DFT results

amorphous gallium zinc oxide with an atomic Ga:Zn ratio of 1:5, Zn atom (bonded to 4 O; 3.93 Å from the defect) (the lower in shift of 2 such) at an O vacancy holding one H (charge +1; as H on metal; the missing O was bonded to 1 Ga and 3 Zn; nearest metals Zn at 1.7 Å, Zn at 2.1 Å, Zn at 2.2 Å, Ga at 3.0 Å and Zn at 3.4 Å) / r2SCAN meta-GGA (remark: not checked against measurements; a learned potential made the glass; without the cell's charged background, about 0.2 eV higher per unit of positive charge; with the core hole its sign may differ) / initial-state Zn 1s core-level shift (CLS) from the mean Zn binding energy in the defect-free film -0.54 eV / initial-state contribution to the Zn 1s binding energy shift, referenced to the same atom with no defect present 0.09 eV